La2SiO5 (010) [P2_1/c] with a Ti5Si4 (001) [P4_12_12] overlayer by r²SCAN+rVV10 (remark: this method failed a lab check: work of separation) => interfacial work of separation 1.49 J m⁻²
ZnSe (110) [F-43m] with a CuBr (110) [F-43m] overlayer by r²SCAN+rVV10 => interfacial work of separation 0.73 J m⁻², min. cross-interface atomic distance 2.32 Å, interfacial dipole 0.09 eV
MgGeP2 (100) [I-42d] with a MgGeAs2 (100) [I-42d] overlayer, lattice match 3 by r²SCAN+rVV10 => interfacial work of separation 2.02 J m⁻², min. cross-interface atomic distance 2.33 Å, interfacial dipole -0.01 eV
Al (111) [Fm-3m] with a PrPt2 (111) [Fd-3m] overlayer by r²SCAN+rVV10 => interfacial work of separation 3.02 J m⁻², smallest cross-interface atomic separation 2.47 Å, contact potential across the interface -0.22 eV
Cmc21 Zn2PN3(100) on Fm-3m HfO2(110) by r²SCAN+rVV10 => interfacial work of separation 1.42 J m⁻², smallest cross-interface atomic separation 1.94 Å, interfacial dipole 0.92 eV
InSe (0001) [P6_3/mmc] with a Sb2Te2Se (0001) [R-3m] overlayer by r²SCAN+rVV10 => interfacial work of separation 0.29 J m⁻², smallest cross-interface atomic separation 3.95 Å, interfacial dipole -0.13 eV
Ta(110) on Ta2Si(112) (CuAl2 structure) by r²SCAN+rVV10 => interfacial work of separation 4.45 J m⁻², work of adhesion (capped at twice the metal surface energy) 4.45 J m⁻², equilibrium contact angle 56 °, vertical distance across the interface 2.05 Å
TaB2 (10-12) [P6/mmm] with a Pd13Te3 (100) [Fd-3m] overlayer by r²SCAN+rVV10 => interfacial work of separation 4.28 J m⁻², smallest cross-interface atomic separation 2.17 Å, contact potential across the interface 0.68 eV
LaBr3 (10-11) [P6_3/m] with a Sr2Sn (001) [Pnma] overlayer by r²SCAN+rVV10 => interfacial work of separation 0.59 J m⁻², smallest cross-interface atomic separation 2.89 Å, interfacial dipole -1.27 eV
LaScO3 (001) [Pnma] with a CdS (110) [F-43m] overlayer by r²SCAN+rVV10 => interfacial work of separation 1.22 J m⁻², smallest cross-interface atomic separation 2.28 Å, interfacial dipole 0.88 eV
Ag (111)/NiGe (111) (MnP structure) interface by r²SCAN+rVV10 => interfacial work of separation 1.98 J m⁻², work of adhesion (capped at twice the metal surface energy) 1.98 J m⁻², equilibrium contact angle 53 °, vertical distance across the interface 2.10 Å
Sn (100)/RhSi (001) (FeSi structure) interface by r²SCAN+rVV10 => interfacial work of separation 1.68 J m⁻², work of adhesion (capped at twice the metal surface energy) 1.19 J m⁻², equilibrium contact angle 0 °, vertical distance across the interface 2.11 Å
GaN (110) [F-43m] with a Li2AgSb (110) [F-43m] overlayer by r²SCAN+rVV10 => interfacial work of separation 1.30 J m⁻², smallest cross-interface atomic separation 1.91 Å, interfacial dipole -0.18 eV
Al (001)/TiO2 (101) (anatase structure) interface by r²SCAN+rVV10 (remark: this method failed its lab check) => interfacial work of separation 0.97 J m⁻², work of adhesion (capped at twice the metal surface energy) 0.97 J m⁻², equilibrium contact angle 101 °
CaNb2O6 (100) [Pbcn] with a ScAs (100) [Fm-3m] overlayer by r²SCAN+rVV10 (remark: this method failed a lab check: work of separation) => interfacial work of separation 0.48 J m⁻²
Ni (001)/Si-terminated Mo3Si (110) (A15 structure) interface by r²SCAN+rVV10 (remark: this method failed its lab check) => interfacial work of separation 4.80 J m⁻², work of adhesion (capped at twice the metal surface energy) 4.80 J m⁻², equilibrium contact angle 50 °
Cu3TaS4 (110) [P-43m] with a Sb2Se3 (101) [Pnma] overlayer by r²SCAN+rVV10 => interfacial work of separation 0.49 J m⁻², smallest cross-interface atomic separation 2.31 Å, interfacial dipole -0.10 eV
HfZrO4 (001) [P-1] [baddeleyite (001)] with a ZrO2 (001) [P4_2/nmc] overlayer by r²SCAN+rVV10 => interfacial work of separation 3.51 J m⁻², smallest cross-interface atomic separation 2.13 Å, interfacial dipole -0.11 eV
SrTa4O11 (11-20) [P6_322] with a HfS2 (0001) [P-3m1] overlayer by r²SCAN+rVV10 => interfacial work of separation 0.39 J m⁻², smallest cross-interface atomic separation 2.71 Å
AlGaAs2 (100) [P-4m2] [zincblende (110)] with a GaP (110) [F-43m] overlayer by r²SCAN+rVV10 => interfacial work of separation 2.03 J m⁻², min. cross-interface atomic distance 2.38 Å, interfacial dipole 0.18 eV
Fm-3m NbN(100) on P-6m2 TaN(10-10) by r²SCAN+rVV10 => interfacial work of separation 1.90 J m⁻², smallest cross-interface atomic separation 1.96 Å, contact potential across the interface -2.22 eV
Pt3Ge (101) [I4/mcm] with a LaPt2 (111) [Fd-3m] overlayer by r²SCAN+rVV10 => interfacial work of separation 3.65 J m⁻², smallest cross-interface atomic separation 2.60 Å, contact potential across the interface -1.96 eV
Sb2Te3 (0001) [R-3m] with a ZrO2 (111) [Fm-3m] overlayer by r²SCAN+rVV10 => interfacial work of separation 0.37 J m⁻², smallest cross-interface atomic separation 2.95 Å, interfacial dipole 0.23 eV
ScAl3 (100) [Pm-3m] with a Cu15Si4 (100) [I-43d] overlayer by r²SCAN+rVV10 => interfacial work of separation 3.00 J m⁻², smallest cross-interface atomic separation 2.42 Å, contact potential across the interface 0.35 eV